* Ba2SrPbPt2O6 (Cm), +0.8% (010) biaxial strain: DFT-HSE06 (remark: without LO-TO splitting) highest optical phonon frequency at Γ 612 cm⁻¹